Compound & Space group & Case & Theory & Remark & Result \\
\hline
Si–O bond cleavage in Si(OH)$_{3}$-OSi(OH)$_{3}$ (a cluster model of SiO$_{2}$) by HF$_{2}$⁻ in aqueous solution & - & 1 further explicit water, etchant at 1 mol/L, associative path & ωB97M-V/SMD//B3LYP-D4 & this method missed its lab check; the change with temperature is unreliable; with so few waters the separated reactants lie too high, so the etchant seems too reactive & Δ‡G at 80 °C (greatest increase from the reactants or any preceding local minimum) 39.2 kJ/mol; log10(k$_{Eyring}$/s⁻¹) per bond at 80 °C with 1 mol/L etchant 7.1 \\
the aqueous oxidation of the Si-Ge bond of Si(OSiH3)2(GeH3)-GeH3 (a cluster model of SiGe under its native oxide) by HO2⁻ & - & 3 further explicit waters, etchant at 1 mol/L, multistep oxidation & ωB97M-V/C-PCM//B3LYP-D4 & this method missed its lab check; rough, as its top isn't a saddle; ωB97M-V's barriers for Ge and SiGe are far above those from measured etch rates & Δ‡G at 25 °C (greatest increase from the reactants or any preceding local minimum) 37.3 kJ/mol; log10(k$_{Eyring}$/s⁻¹) per bond at 25 °C with 1 mol/L etchant 6.3 \\
amorphous oxide with a metal composition of In:Ga:Zn = 2:1:2 & - & Zn atom (bonded to 5 O; to 4 O without the defect; 3.00 Å from the defect) at interstitial H (charge -1; as a hydroxyl; nearest metals Zn at 2.6 Å, In at 2.7 Å, In at 2.7 Å, In at 2.8 Å and Zn at 3.0 Å) & r²SCAN & not checked against measurements; a learned potential made the glass; metals trap two of the electrons, and in HSE06 such forms are almost never as stable as charge +1; includes a lasting rearrangement of the glass; without the cell's charged background, about 0.2 eV higher per unit of positive charge; with the core hole its sign may differ & initial-state Zn 1s binding energy relative to the average for zinc in the defect-free film -0.49 eV; initial-state Zn 1s core-level binding energy shift relative to the same atom in the defect-free structure -0.23 eV \\
bare RuAl(110) surface & - & C atom (bonded to 3 H and Ga, and to Ru of the surface; one of 2 alike) of intact adsorbed GaMe3, coverage 1.00 per nm² & r2SCAN ΔSCF on r2SCAN+rVV10 geometries & not checked against measurements; at best metastable, as a reacted form is lower & C 1s XPS chemical shift vs. gas-phase Ga(CH3)3 (C bonded to 3 H and Ga) after adding the surface's pre-adsorption work function -1.52 eV; initial-state part of the C 1s shift (relative to C bonded to 3 H and Ga in gaseous GaMe3, after adding the adsorbate-free surface's work function) 1.14 eV; final-state (screening) part of the C 1s shift (relative to C bonded to 3 H and Ga in gaseous GaMe3, after adding the adsorbate-free surface's work function) -2.66 eV \\
a-InGaZnO$_{4}$ (low density, 5.24 g/cc) & - & Ga atom (bonded to 4 O; 3.97 Å from the defect) at an O vacancy holding two H (charge +2; as one H on metal and a hydroxyl; the missing O was bonded to 2 In and 2 Zn; nearest metals In at 2.0 Å, In at 2.2 Å, Zn at 2.2 Å, Zn at 2.3 Å and Ga at 3.4 Å) & LAK on r2SCAN geometries & such values missed their lab check; a learned potential made the glass & ⁷¹Ga quadrupole coupling constant (C_Q) 20.7 MHz \\
monoclinic HfO$_{2}$ & P2$_{1}$/c, #14 & hafnium monovacancy ($\mathrm{V_{Hf}}$), charge -3, spin 1/2, about C1 symmetry, nucleus: Hf with 7 O at 2.06 to 2.22 Å, 3.17 Å from the atom with the most spin & r2SCAN on HSE06 geometries & this charge is never the stable one & Voronoi spin population of the atom -0.002 electrons \\
antipolar orthorhombic (Pbca) ZrO2 with Al on 6.25% of the cation sites and compensating vacancies on 1.56% of the O sites & - & clamped to the polar phase's (111) plane at +3% biaxial strain, in its own lowest orientation, one quasi-random Zr30Al2O63 cell & r2SCAN+rVV10 & not checked against measurements & shortest axis of the pseudocubic unit cell 5.104 Å; median of the three pseudocubic lattice parameters 5.123 Å; longest edge of the pseudocubic cell 5.315 Å \\
ferroelectric orthorhombic ZrO$_{2}$ & - & interstitial silver ($\mathrm{Ag_{i}}$) & DD-RSH-CAM & a lower state may be missing; the carriers may be the host's own; less sure for a partly filled d or f shell; this method missed its lab check & transition level ε(3+/2+) measured from the VBM 1.32 eV; transition level ε(3+/2+) measured down from the CBM 5.15 eV; transition level ε(2+/+) measured from the VBM 1.89 eV; transition level ε(2+/+) measured down from the CBM 4.58 eV; transition level ε(+/-) measured from the VBM 5.08 eV; transition level ε(+/-) measured down from the CBM 1.39 eV \\